| Compound | Space group | Case | Method | Result |
|---|---|---|---|---|
| rhombohedral TiNbC2 | R-3m | Ta-on-Nb substitution, 1 in 7 | GGA-PBE | mean density of states in a window of roughly ±0.4 eV centred on EF 0.306 states/eV per atom |
| PtAu | R-3m | neutral Au vacancy, 32-atom cell, Au-rich | PET-OMAD-S (machine-learned potential) | formation enthalpy 0.7 eV |